Calculated properties

Calculations on barium zirconium oxide (Ba4ZrO6) (R-3c, no. 167) with HSE06 yield a calculated minimum direct band gap of 4.58 eV and a calculated SOC-corrected band gap of 4.58 eV.
Calculations on calcium platinum oxide (CaPtO3) (P6322, no. 182) with r2SCAN yield a calculated minimum direct band gap of 2.67 eV and a calculated SOC-corrected band gap of 2.18 eV.
With HSE06, we obtain for sodium silver calcium bromide (Na2AgCaBr5) (Cmc21, no. 36) a calculated minimum direct band gap of 4.10 eV and a calculated SOC-corrected band gap of 4.07 eV.
With HSE06, we obtain for Rb3CeSc2Te6 (C2/m) a calculated minimum direct band gap of 2.51 eV.
With HSE06, we obtain for silver niobium oxide (Ag3NbO4) (Pmn21, no. 31) a calculated minimum direct band gap of 2.50 eV and a calculated SOC-corrected band gap of 2.49 eV.
With HSE06, we obtain for Sr6ScAl(BO3)6 (R-3, no. 148) a calculated minimum direct band gap of 6.93 eV and a calculated SOC-corrected band gap of 6.90 eV.
Calculations on Ac2TeSF2 (P-3m1) with HSE06 yield a calculated minimum direct band gap of 2.33 eV, a calculated SOC-corrected band gap of 2.02 eV and a calculated Eg^dir (with SOC) of 2.02 eV.
With HSE06, we obtain for thallium erbium yttrium selenide (Tl3Er2YSe6) (C2/m, no. 12) (remark: 4f levels left out) a calculated minimum direct band gap of 2.17 eV, a calculated SOC-corrected band gap of 1.55 eV and a calculated Eg^dir (with SOC) of 1.95 eV.